First-principles data

Compound & Case & Theory & Remark & Result \\
\hline
amorphous oxide of In and Zn in the atomic ratio 5:1 & O atom (bonded to 2 In and 2 Zn; 2.55 Å from the defect) at interstitial H (charge +1; as a hydroxyl; nearest metals Zn at 2.5 Å, In at 2.6 Å, In at 2.6 Å, In at 3.0 Å and Zn at 3.2 Å) & LAK on r2SCAN geometries & such values missed their lab check; a learned potential made the glass; the sign means little, as η is near 1 & ¹⁷O C_Q 1.77 MHz \\
amorphous oxide of Ga and Zn in the atomic ratio 5:1 & O atom (bonded to 2 Ga and 1 Zn at 1.81 to 2.02 Å), defect-free, melt-quenched sample 3 & r2SCAN & such values missed their lab check; a learned potential made the glass & ¹⁷O C_Q 4.06 MHz; electric-field-gradient (EFG) asymmetry η 0.81 \\
amorphous oxide of In and Ga in the atomic ratio 2:1 & O atom (bonded to 3 In at 2.05 to 2.09 Å), defect-free, melt-quenched sample 3 & r2SCAN & such values missed their lab check; a learned potential made the glass & ¹⁷O C_Q 5.57 MHz; electric-field-gradient (EFG) asymmetry η 0.54 \\
amorphous oxide of Ga and Zn in the atomic ratio 1:2 & O atom (bonded to 4 Zn at 1.92 to 2.10 Å), defect-free, melt-quenched sample 6 & HSE06 on r2SCAN geometries & such values missed their lab check; a learned potential made the glass & ¹⁷O C_Q 3.82 MHz \\